First-principles data

PBE0-D3(BJ) run on gas-phase reaction AgCl(PMe3) → AgCl + PMe3 finished: Ag-P internuclear distance to the outgoing ligand in the undissociated reactant = 2.322 Å, Wiberg-Mayer bond order to the leaving group (total) = 0.49, relaxed force constant (1/compliance constant) of the scissile bond = 137 N/m, q_Bader(leaving ligand) in the reactant = 0.33 e, vertical electronic dissociation energy (unrelaxed fragments) = 197 kJ mol⁻¹